DFT results

Task: estimate the PBE+U result for LiCu2VO3 in Pnnm.
Answer: E_form -1.40 eV atom⁻¹

Task: estimate the LDA result for GaAuSb in P4/nmm.
Answer: density ρ 9.482 g/cm³, nearest-neighbor distance averaged over all atoms 2.632 Å, cell parameter a 5.188 Å, c-axis length 5.055 Å and mean distance d_avg of the 10 nearest atoms from the Ga site 3.145 Å

Q: What does GGA-PBE give for InAgO in P-42m?
A: The density of electronic states g(E) within roughly 0.4 eV on either side of the Fermi level is 0.213 states/eV per atom.

Q: What does r²SCAN give for cubic caesium lead triiodide?
A: The calculated direct band gap is 1.802 eV.

Q: What does GGA-PBEsol give for Cu2GeSiO6 in No. 146?
A: The density of electronic states g(E) within roughly 0.2 eV on either side of the Fermi level is 0.594 states/eV per atom, the spin polarisation in the vicinity of the Fermi level is -99.75 % and the largest atomic spin magnetic moment is 0.631 μ_B.

Task: estimate the revPBE+D3 result for MgZnO2 in No. 31 (uniaxially strained by -1% along [010]).
Answer: average volume per atom 12.4 Å^3/atom

Task: estimate the PET-MAD-S 1.6 (machine-learned potential) result for NbMoN2 in No. 8 (ε_biax = +1% in the (001) plane).
Answer: E_strained − E_unstrained 3.812 meV atom⁻¹ and average in-plane stress (σxx + σyy)/2 (tensile > 0) 5.933 GPa

Task: estimate the PET-MAD-S 1.6 (machine-learned potential) result for In3PAsSb in No. 44.
Answer: average volume per atom 29.5 Å^3/atom

Task: estimate the Tersoff (force field) result for wurtzite gallium mononitride in No. 186 (ε_biax = +2.4% in the (10-10) plane).
Answer: lowest Γ-point phonon frequency excluding acoustic modes (imaginary reported as negative) 154.6 cm-1

Q: What does r²SCAN give for Pd8Ge3Si in No. 25 (under 4 GPa pressure)?
A: The longest Pd bond length in the first coordination shell is 2.886 Å and the volume change is -2.362 %.

Task: estimate the MACE-MPA-0 (machine-learned potential) result for ZrHfH4 in No. 12 (remark: doubtful: it relaxed to a cell whose proportions differ from the given one's by over 8%).
Answer: lowest Γ-point phonon frequency excluding acoustic modes (imaginary reported as negative) 84.04 cm-1

Task: estimate the GGA-PBEsol result for RbW2O6 in No. 225.
Answer: cell parameter a 7.762 Å, density ρ 7.801 g/cm³, nearest-neighbor distance averaged over all atoms 2.030 Å, shortest bond length from O to its first coordination sphere 1.940 Å and longest O bond length in the first coordination shell 1.940 Å

Q: What does MACE-MPA-0 (machine-learned potential) give for TaAs (tantalum monoarsenide) in No. 109?
A: The average volume per atom is 17.5 Å^3/atom.

Q: What does GGA-PBEsol give for Sc3Ga2N5 in C2/m (-0.75% biaxial strain in the (001) plane)?
A: The hole effective mass (harmonic mean over directions) is 0.475 m_e, the E_strained − E_unstrained is 1.717 meV atom⁻¹ and the average in-plane stress (σxx + σyy)/2 (tensile > 0) is -3.322 GPa.

Task: estimate the PET-OMat-S (machine-learned potential) result for Ba2CuTeSe6 in I4/m.
Answer: average volume per atom 29.3 Å^3/atom

Q: What does GGA-PBEsol give for a sheet of ScBiSb2Te6 (remark: doubtful)?
A: The ionisation energy is 5.38 eV.

Task: estimate the GGA-PBEsol result for rock-salt GeC in Fm-3m.
Answer: density of electronic states g(E) within roughly 0.2 eV on either side of the Fermi level 0.421 states/eV per atom, mean magnitude of the group velocity on the Fermi surface 6.986 10⁵ m/s and relative energy E_rel (reference: P3m1 structure) 783.3 meV atom⁻¹

Q: What does r²SCAN give for MgZn4O5 in No. 119 (under 2.5 GPa pressure)?
A: The volume change is -1.643 %.

Q: What does GGA-PBE give for Ta3MnGa2C in No. 227?
A: The cell parameter a is 11.65 Å.

Q: What does optB88-vdW give for PdNiSi in P3m1 (remark: doubtful: it relaxed to a cell whose proportions differ from the given one's by over 8%)?
A: The average volume per atom is 13.6 Å^3/atom.

Q: What does PW91 give for Hg5S3Se2 in R3m (+2% biaxial strain in the (0001) plane, other dimensions held)?
A: The E_strained − E_unstrained is 8.117 meV atom⁻¹ and the average in-plane stress (σxx + σyy)/2 (tensile > 0) is 2.177 GPa.

Task: estimate the GGA-PBE result for Al4PAs3 in Amm2 (+1.5% biaxial strain in the (001) plane).
Answer: cell parameter a 4.077 Å, lattice parameter b 8.152 Å, c-axis length 11.19 Å, density ρ 3.249 g/cm³, nearest-neighbor distance averaged over all atoms 2.451 Å and shortest bond length from Al to its first coordination sphere 2.423 Å

Q: What does SCAN give for WMo3 in No. 10 (uniaxially strained by +2.4% along [001])?
A: The calculated band gap is 0.00 eV.

Task: estimate the rev-vdW-DF2 result for NiMn in No. 38.
Answer: magnetic moment 0.00 μB per atom